Calculated properties

| formula | case | method | remark | isotropic ⁷³Ge hyperfine constant [MHz] | anisotropic ⁷³Ge hyperfine coupling constant b (A∥ = a + 2b) [MHz] |
|---|---|---|---|---|---|
| Ge-I | nearest-neighbor Vac_{Ge}–Bi_{Ge} pair, at the measured lattice, charge 0, spin 1/2, about Cs symmetry, nucleus: Ge with 3 Ge at 2.44 to 2.45 Å and 1 Bi at 2.76 Å, 4.58 Å from the atom with the most spin, mean of 2 alike | DD-PBE0 on HSE06 geometries | probably depends on the cell's size; sensitive to the k-mesh; the isotropic part lacks core polarization | -4.92 | -1.69 |